{"compound": "beta-gallium sesquioxide", "system": "lithium substituting for gallium paired with silicon substituting for gallium, ground-state configuration in each charge state", "method": "HSE06 hybrid DFT", "remark": "its two charges lie on unlike sites or axes; not checked against measurements", "transition level above valence band (0/-1) [eV]": 1.34, "pressure coefficient of the transition level's height above the valence band (0/-1) [meV/GPa]": 8, "pressure coefficient of the transition level's depth below the conduction band (0/-1) [meV/GPa]": 38}
{"compound": "carbon (C)", "space_group": "No. 227", "system": "substitutional nickel impurity, charge -2, spin 1, about C3v symmetry, nucleus: Ni with 4 C at 1.77 to 1.78 Å, part of the defect and with the most spin", "method": "HSE06 hybrid DFT", "remark": "transition-metal guests' couplings missed their lab check; the orbital term is left out, and may be large", "axial ⁶¹Ni hyperfine coupling b (A∥ = a + 2b) [MHz]": 25.9}
{"compound": "diffusion of the pair of substitutional Cl and a vacancy on Ti sites along the (011) twin boundary in C54 TiSi2", "system": "cell setting with a < b < c", "method": "RPBE", "remark": "not checked against measurements; the defect's lowest form includes an antisite, and might come apart", "segregation energy from the same defect in bulk TiSi2 (negative if bound) [eV]": -0.79}
{"compound": "gas-phase abstraction TS for Ta(CH3O)5 + O → Ta(CH3O)4(HCHO) + OH", "system": "triplet pathway", "method": "ωB97X-D3(BJ)", "magnitude of the imaginary frequency [cm-1]": 1039, "Ta-O distance (additional bond between the two reactants) [Å]": 2.11, "Ta-O Mayer bond order (additional bond between the two reactants)": 0.65, "O-O distance (additional bond between the two reactants) [Å]": 2.15, "O-O Mayer bond order (additional bond between the two reactants)": 0.35, "total Hirshfeld charge on the first reactant's atoms [e]": 0.17}
{"compound": "amorphous InGaZnO4 with 6.9 OH per nm²", "system": "Ga atom (in CH3Ga; bonded to C, and to 3 O of the surface) of the adsorbed product of the step O-H* + O-GaMe2* → (O)2GaMe* + CH4 (earlier: GaMe3 binds at O-H and loses Me as CH4), coverage 0.86 per nm²", "method": "HSE06 ΔSCF on r²SCAN+rVV10 geometries", "remark": "its lab check passed, but had no case like this; one small patch, and a learned potential made the glass; the surface is metastable, as it has a lower form; the product may have lower forms", "core-level Ga 2p3/2 binding-energy shift (relative to the substrate's own line) [eV]": 0.48}
{"compound": "the gas-phase protolysis Si(CH3)4 + N2H4 → Si(CH3)3(NHNH2) + CH4", "method": "PW6B95-D3(BJ)//ωB97X-D3(BJ)", "reaction enthalpy at 298 K [kJ/mol]": -61.4}
{"compound": "Al(CH3CH(CH2)CH3)3 adsorbed on Al-terminated RuAl(100) precovered with 1.9 (EtCp) per nm²", "system": "1.61 nm² cell", "method": "r²SCAN+rVV10//rev-vdW-DF2", "remark": "the same calculation in rev-vdW-DF2 missed its lab check on clean surfaces; the layer rearranges into a lower form than its reference", "adsorption energy (negative if bound) [eV]": -1.02}
{"compound": "(10-10) face of beta-Si3N4 carrying 4.5 NH2 sites and 4.5 NH sites per nm²", "system": "band of the rock of NH2 bonded to Si (2 modes per cell) at the reacting site before the step N-H* + SiMe3(NMe2) → N-SiMe3* + HNMe2, computational cell 1.3 nm² in area", "method": "HSE06-D3(BJ)", "remark": "not checked against measurements", "infrared intensity (per cell, field normal to the surface) [km/mol]": 0.2}
{"compound": "4H-SiC", "space_group": "P63mc", "system": "P on C's site next to a vacancy of C, on the hexagonal site of C and the hexagonal site of C, net spin 1 μB at charge 0 and 0 μB at charge -1", "method": "HSE06 hybrid DFT", "remark": "one charge is never the lowest (negative U); the carrier changes its orbital on the way; such barriers missed their lab check, and real ones can be far lower", "classical capture barrier from the configuration-coordinate curves (electron capture at charge 0) [eV]": 0.04, "Marcus capture barrier (electron capture at charge 0) [eV]": 0.03, "Marcus capture barrier (hole capture at charge -1) [eV]": 0.91}
{"compound": "low quartz (silicon(IV) oxide)", "system": "carbon substituting for silicon paired with an oxygen vacancy, total magnetic moment 0 μB for q = +2 and 1 μB for q = +1, metastable configuration at q = +2", "method": "r2SCAN meta-GGA", "remark": "one charge is never the lowest (negative U); such energies were too low in their lab check", "vertical emission energy if radiative (electron capture at charge +2) [eV]": 1.79, "vertical photoionization energy (hole release from charge +2) [eV]": 4.81}
{"compound": "amorphous In-Ga-Zn oxide (In:Ga:Zn = 1:4:1)", "system": "In atom (bonded to 5 O at 2.00 to 2.24 Å), defect-free, quenched sample 7", "method": "r²SCAN with semicore states", "remark": "such values missed their lab check, which had only other elements; a learned potential made the glass", "quadrupole coupling C_Q of ¹¹⁵In [MHz]": 146}
{"compound": "amorphous 2:1:3 indium-gallium-zinc oxide", "system": "O atom (bonded to 1 In and 3 Zn; 3.28 Å from the defect) at an O vacancy holding one H (charge -1; as H on metal; the missing O was bonded to 1 In and 3 Zn; nearest metals In at 1.6 Å, Zn at 2.0 Å, Zn at 2.0 Å, Zn at 2.2 Å and Zn at 3.1 Å)", "method": "r2SCAN meta-GGA", "remark": "such values missed their lab check; a learned potential made the glass; it may ionize in a larger cell; metals trap two of the electrons, and in HSE06 such forms are almost never as stable as charge +1", "quadrupole coupling C_Q of ¹⁷O [MHz]": 0.89, "field-gradient asymmetry η": 0.43}